DFT results

SrCuBiTe3 (P21/m) by PBEsol => Debye temperature from elastic constants 173.3 K
CaSnAs2 (I-42d) by PBEsol (remark: doubtful) => average electronic part of the relative permittivity 11.90, polarization-averaged long-wavelength refractive index 3.449
SrCaZr2N4 (P4mm), on the lattice of SrCaTi2N4 by r2SCAN0 => calculated minimum direct energy gap 3.175 eV
MgTiAu2Si2 (P-6m2) by MACE-MPA-0 (machine-learned potential) => E_form -0.4 eV atom⁻¹
K2SrIn (P4/mmm) by HSE06 (remark: without LO-TO splitting) => top zone-centre optical mode 97 cm-1
NaInO2 (I-42d) by SCAN+rVV10 (remark: doubtful: it relaxed to a cell whose proportions differ from the given one's by over 8%) => average volume per atom 15 Å3/atom
Zn2PbSiN4 (Pm) by PET-OMAD-S (machine-learned potential) => average volume per atom 13 Å3/atom
CuGaC4P4 (P-43m) by r2SCAN+D3(BJ)-ATM => average electronic part of the relative permittivity 3.477, polarization-averaged long-wavelength refractive index 1.865, signed birefringence (n_ε − n_ω) 0.000
InGaAlBSb4 (P222) by PBEsol => longitudinal sound velocity v_l (polycrystalline) 4.251 km/s, transverse acoustic velocity v_T in polycrystalline form 2.376 km/s, Debye temperature from elastic constants 262.2 K
LaSbO3 (R3m) by PBEsol (remark: without LO-TO splitting) => top zone-centre optical mode 653 cm-1
TaVCu6Zn4 (I4/mmm) by HSE06 (remark: doubtful) => mixing enthalpy with respect to P4/mmm TaCu3Zn2 and P4/mmm VCu3Zn2 -9.120 meV/atom
KAgC2 (P4/mmm), -1.5% biaxial strain in the (110) plane by LDA => average volume per atom 21 Å3/atom